Simulation summary

orthorhombic Y2NiZn5 (Cmcm) by r2SCAN → width of the energy range where the principal components of Re ε differ in sign 0.00 eV, average imaginary part of the interband relative permittivity (800–2500 nm) 58
hexagonal ordered HfAs0.5P0.5 (P6_3/mmc) by r2SCAN → partial DOS of Hf 5d states at EF per eV and Hf atom 0.40, partial DOS of As 4s states at EF per eV and As atom 0.005, partial DOS of As 4p states at EF per eV and As atom 0.039, partial DOS of P 3p states at EF per eV and P atom 0.029